DFT results

When AbC/BcA-stacked PtSSe over ZrS<sub>2</sub> (Se, Pt and S planes from the bottom up) (stacking written from the bottom layer up, anion sites capitalized, lattice mismatch fully accommodated by strain) is calculated with optB86b-vdW (remark: not checked against measurements), the electrostatic potential jump from the vacuum below to the vacuum above is -609.7 mV, the interlayer C-mode frequency (rigid-layer approximation) is 13.6 1/cm and the rigid-layer LBM frequency is 33.1 1/cm.

We ran rev-vdW-DF2 on PtSe<sub>2</sub> under SnSSe (Se-Sn-S from the bottom), AbC AcB-stacked bilayer (stacking written from the bottom layer up, anion sites capitalized, lattice mismatch fully accommodated by strain) (remark: not checked against measurements) and found that its electrostatic potential jump from the vacuum below to the vacuum above is -108.5 mV, its interlayer C-mode frequency (rigid-layer approximation) is 16.3 1/cm and its rigid-layer LBM frequency is 25.6 1/cm.

We ran HSE06-D3(BJ) on r2SCAN+rVV10 geometries on a bilayer of GaSe-type In2SeTe (Se-In-In-Te from the bottom) in AbbA BaaB stacking (bottom-up stacking notation, uppercase anions) (remark: not checked against measurements) and found that its electrostatic potential jump from the vacuum below to the vacuum above is 498.0 mV.

When a bilayer of GaSe-type GaInS2 (S-In-Ga-S from the bottom) on SnSe2 midway between AbC AccA and AbC BaaB stacking (stacking written from the bottom layer up, anion sites capitalized, lattice mismatch fully accommodated by strain) is calculated with optB86b-vdW (remark: not checked against measurements), the electrostatic potential jump from the vacuum below to the vacuum above is 270.8 mV.

We ran rev-vdW-DF2 on a bilayer of H-MoSTe (S-Mo-Te from the bottom) in AbA AbA stacking (sites lettered from the bottom, anions in capitals) (remark: not checked against measurements; rough, as the gap is nearly or fully closed) and found that its electrostatic potential jump from the vacuum below to the vacuum above is 2561.1 mV.

We ran HSE06-D3(BJ) on r2SCAN+rVV10 geometries on a 6-layer stack of BN in Ab Bc Ab Bc Ca Ab stacking (bottom-up stacking notation, uppercase anions) (remark: not checked against measurements) and found that its electrostatic potential jump from the vacuum below to the vacuum above is 345.7 mV and its vertical 2D polarization (up is positive) is 3.061 pC/m.

When a ZnBr<sub>2</sub>/PtSe<sub>2</sub> bilayer with CdI<sub>2</sub>-type ZnBr<sub>2</sub> over PtSe<sub>2</sub>, antiparallel, in AbC AcB stacking (stacking written from the bottom layer up, anion sites capitalized, lattice mismatch fully accommodated by strain) is calculated with HSE06-D3(BJ) on r2SCAN+rVV10 geometries (remark: not checked against measurements), the electrostatic potential jump from the vacuum below to the vacuum above is 181.9 mV.

When the ZrSSe-on-ZrS<sub>2</sub> bilayer, AbC CbA stacked, with the ZrSSe layer ordered Se-Zr-S upward (stacking written from the bottom layer up, anion sites capitalized, lattice mismatch fully accommodated by strain) is calculated with optB86b-vdW (remark: not checked against measurements), the electrostatic potential jump from the vacuum below to the vacuum above is 80.6 mV.